Computed values

AgZnAsO4(100) surface [I-4], 12.4 Å slab | r²SCAN | ionization energy: 6.86 eV
BiSb3S3Te3 [Pm], sheet, 2L | r2SCAN+D3(BJ) (remark: doubtful) | ionization energy: 5.06 eV
In2GeS(110) surface [I-42d], 4.2 Å slab | WC | ionization energy: 4.95 eV
CaIrO3(0001) surface [R-3], 9.7 Å slab | HSE06 | ionization energy: 5.24 eV
CdHg4Te5(100) surface [I-4m2], 4.6 Å slab | PBEsol | ionization energy: 5.07 eV
N2SI2 [P2_1/c], sheet, 2L | MS1 | ionization energy: 5.74 eV
Ca4N2BrI [R-3m], (11-20) surface, 9.3 Å film | HISS+SOC | ionization energy: 4.08 eV
CsSnSb(010) surface [C2/m], 8.9 Å slab | HISS | ionization energy: 3.85 eV
SnGe4S2Te3(11-20) surface [R3m], 8.1 Å slab | LDA | ionization energy: 4.94 eV
Bi2Te2Se(100) surface [P2_1/m], 12.3 Å slab | SG4 | ionization energy: 4.90 eV
trigonal K2SiH6(11-20) surface, 10.6 Å slab | LDA | ionization energy: 3.70 eV
InSbSe3 [Cmc2_1], sheet, number of layers: 1 | SCAN | ionization energy: 5.35 eV